I2 La2 Pb1 [R$\bar{3}$m, #166] (+0.5% equibiaxial strain in (001)) was studied in vdW-DF3-opt1 (remark: doubtful: the gap is so narrow that the bands may be inverted), where its harmonic mean of the directional hole effective masses equals 0.595 m_e.
Ag1 Cs1 Rb1 Sb1 [P2$_1$/m, #11] was studied in TASK, where its harmonic mean of the directional hole effective masses equals 2.614 m_e.
Within DFT-LDA, C16H22O8 [P-1] (at 1 GPa) is found to have a harmonic mean of the directional hole effective masses of 2.164 m_e.
Within WC, NaScRuH6 [F-43m] is found to have a harmonic mean of the directional hole effective masses of 5.386 m_e.
Within GGA-PBEsol, Mg2 P2 Sr1 [I4/mmm, #139] is found to have a harmonic mean of the directional hole effective masses of 0.453 m_e, a G$_{Hill}$ of 14.51 GPa, a VRH Young's modulus of 39.62 GPa, an elastic stiffness coefficient c$_{11}$ of 119.9 GPa and an elastic stiffness coefficient c$_{12}$ of 14.11 GPa.
4H-carborundum (applied [1$\bar{1}$00]–[0001] shear of +2.4%) was studied in GGA-PBEsol, where its harmonic mean of the directional hole effective masses equals 0.647 m_e, its E$_{strained}$ − E$_{unstrained}$ equals 2.918 meV/atom and its τ equals 3.777 GPa. Experimentally, unstrained SiC (4H, P63mc) has a hole mass of 1 m_e (300 K).
Within r2SCAN+D3(BJ), C$_{10}$H$_{12}$As$_2$O$_4$ [P$\bar{1}$, #2] (remark: doubtful) is found to have a harmonic mean of the directional hole effective masses of 3.709 m_e.
Mg1 Pb2 Se3 [Immm, #71] (+1% equibiaxial strain in (001)) was studied in GGA-PBEsol, where its harmonic mean of the directional hole effective masses equals 0.189 m_e, its E$_{strained}$ − E$_{unstrained}$ equals 1.508 meV/atom and its average in-plane stress (tensile positive) equals 1.006 GPa.
Ga2 Mg3 O6 [R3m, #160] was studied in GGA-PBEsol (remark: doubtful), where its harmonic mean of the directional hole effective masses equals 2.650 m_e.
Al1 In1 S6 Zn3 [R3, #146] (fixed Zn$_3$InAlSe$_6$ cell) was studied in GGA-PBEsol, where its harmonic mean of the directional hole effective masses equals 0.800 m_e.
Within GGA-PBEsol, Br2 Fr3 H1 [P$\bar{3}$m1, #164] (remark: doubtful) is found to have a harmonic mean of the directional hole effective masses of 5.345 m_e.
Within DFT-LDA, C$_6$HF$_2$N$_3$O$_6$ [C2, #5] (remark: doubtful) is found to have a harmonic mean of the directional hole effective masses of 5.221 m_e.